DFT results

GGA-PBEsol gives the (100) surface of Ba5SSe4 (Immm) (9.2 Å film) a surface energy of 0.65 J/m2. MACE-MPA-0 (machine-learned potential) gives the (1 1 0) surface plane of tetragonal AlAuTa2 (P4mm, #99) (4.0 Å film) a surface energy of 1.76 J/m2. HSEsol gives the (0 1 0) surface plane of orthorhombic AlCoMnB2 (Amm2, #38) (5.8 Å film) (remark: doubtful: it includes the strain energy of another functional's geometry) a surface energy of 3.34 J/m2. GGA-PBEsol predicts that the (11-20) surface of BaIrNiCu (R3m) (6.3 Å film) has a surface energy of 1.51 J/m2. GGA-PBEsol gives the (0 0 1) surface plane of orthorhombic Mo8WTa3 (Immm, #71) (14.3 Å film) a surface energy of 3.78 J/m2. PET-MAD-S 1.6 (machine-learned potential) predicts that the (1 1 0) surface plane of monoclinic La2NSeF (C2/m, #12) (11.4 Å film) has a surface energy of 0.94 J/m2. SevenNet-l3i5+D3(BJ) (machine-learned potential) gives the (1 0 0) surface plane of monoclinic ZnLiKTe2 (C2/m, #12) (6.0 Å film) a surface energy of 0.38 J/m2. r²SCAN predicts that the (010) surface of BaMg2S3 (Immm) (10.3 Å film) has a surface energy of 0.47 J/m2. r2SCAN+rVV10 predicts that the (001) surface of SrMg3Cu (P21/m) (13.7 Å film) has a surface energy of 0.82 J/m2. r²SCAN gives the (0001) surface plane of rhombohedral W2Ta5 (R-3m, #166) (13.0 Å film) a surface energy of 3.43 J/m2. GGA-PBEsol predicts that the (1 0 1) surface plane of tetragonal AgTi2 (I4/mmm, #139) (14.1 Å film) has a surface energy of 2.07 J/m2. HISS gives the (1 0 0) surface plane of monoclinic Cu5Ni4Co (C2/m, #12) (12.4 Å film) (remark: doubtful: it includes the strain energy of another functional's geometry) a surface energy of 0.74 J/m2.